Calculated properties

tetragonal Ir4Fe (I4/m, #87)
functional: r2SCAN
formation energy per atom: -0.08 eV/atom

monoclinic Al2Si2Se7 (C2, #5)
functional: r2SCAN
formation energy per atom: -0.71 eV/atom

tetragonal Hf4Al4Mg3Y4CaO24 (I-4, #82)
functional: r2SCAN
formation energy per atom: -3.55 eV/atom

orthorhombic Nb2TiBa2Cs2O10 (Amm2, #38)
functional: r2SCAN
formation energy per atom: -3.00 eV/atom

monoclinic Ir4BiPb3O14 (C2/m, #12)
functional: r2SCAN
formation energy per atom: -1.07 eV/atom

monoclinic Ga11In12Si2P23 (Pm, #6)
functional: r2SCAN
formation energy per atom: -0.37 eV/atom

orthorhombic Be8B2Cl5F17 (Pmm2, #25)
functional: r2SCAN
formation energy per atom: -2.97 eV/atom

orthorhombic Al6GaIn8AgO24 (Amm2, #38)
functional: r2SCANh
formation energy per atom: -2.26 eV/atom